Calculated properties

## surface-bound H atom on a slab of Al3Sc(111) with Al and Sc in the top layer, 1.1 hydrogen atoms per square nanometre, energetically most favourable site
RPBE on rescaled rev-vdW-DF2 geometries results
remark: the same calculation in rev-vdW-DF2 missed its lab check on pure metals
adsorption energy (H taken from gaseous ½ H2, negative if exothermic): -0.30 eV

## beta-N4Si3, N_{Si} center, charge -3, atom: N with 2 Si at 1.61 Å, 1.9 Å from the defect
PBEsol ΔSCF on r2SCAN geometries results
remark: such values missed their lab check
core-level N 1s binding-energy shift (relative to the same site in the perfect crystal): -3.94 eV
core-level N 1s binding-energy shift (relative to the mean over N's sites in the perfect crystal): -3.84 eV